At the r²SCAN+rVV10 level, the reaction Si-O + NH3 → Si-NH2 + H-O of one molecule with one Si-O bond in CH<sub>2</sub>-bridged OSG (SiCOH) with CH<sub>2</sub> at 25% of the bridging sites (modeled as Si<sub>32</sub>C<sub>16</sub>O<sub>48</sub>H<sub>32</sub>) (single typical site, bond length 1.62 Å, target Si coordination: 4 O, leaving O coordination: 2 Si, bond angle at O: 144°, evaluated for the reaction product) (remark: the glass is a bond-switching model) shows a d(Si–O) between the attacked and leaving atoms of 2.14 angstrom, a separation between the Si under attack and the incoming molecule's N of 1.71 angstrom, a distance of the transferred hydrogen atom from the molecule's nitrogen atom of 3.24 angstrom and a distance d(O–H) between the leaving and transferred atoms of 0.98 angstrom. At the r²SCAN+rVV10 level, the reaction Si-O + H2O → Si-OH + H-O of one molecule with one Si-O bond in organosilicate glass (SiCOH) with two methyl groups to three Si (modelled as Si27C18O45H54) (at one 1.63 Å bond picked for a low transition state, with the attacked Si bonded to 4 O, and the leaving O to 2 Si at an angle of 126° to the bond, with the molecule beside it, before it reacts) (remark: the glass is a bond-switching model) shows a d(Si–O) between the attacked and leaving atoms of 1.63 angstrom, a separation between the Si under attack and the incoming molecule's O of 4.30 angstrom, a distance of the transferred hydrogen atom from the molecule's oxygen atom of 0.97 angstrom and a distance d(O–H) between the leaving and transferred atoms of 2.14 angstrom. At the r²SCAN+rVV10 level, the reaction Si-O + NH3 → Si-NH2 + H-O of one molecule with one Si-O bond in organosilicate glass (SiCOH) with one methyl group to each Si (modelled as Si22C22O33H66) (at one 1.63 Å bond picked for a low transition state, with the attacked Si bonded to 3 O and 1 C, and the leaving O to 2 Si at an angle of 140° to the bond, at the transition state) (remark: the glass is a bond-switching model) shows a d(Si–O) between the attacked and leaving atoms of 2.56 angstrom, a separation between the Si under attack and the incoming molecule's N of 1.84 angstrom, a distance of the transferred hydrogen atom from the molecule's nitrogen atom of 1.04 angstrom and a distance d(O–H) between the leaving and transferred atoms of 1.78 angstrom. According to r²SCAN+rVV10, the reaction Si-OH + H2O → Si-OH + H2O of one molecule with one Si-OH bond in amorphous SiO2 with one OH group to six Si (modelled as Si36O75H6) (at one 1.6 Å bond picked as typical, with the attacked Si bonded to 4 O, and the leaving O to 1 H and 1 Si at an angle of 126° to the bond, with the molecule beside it, before it reacts) (remark: the glass is a bond-switching model; other bonds change too) has a d(Si–O) between the attacked and leaving atoms of 1.63 angstrom, a separation between the Si under attack and the incoming molecule's O of 3.39 angstrom, a distance of the transferred hydrogen atom from the molecule's oxygen atom of 0.97 angstrom and a distance d(O–H) between the leaving and transferred atoms of 2.95 angstrom.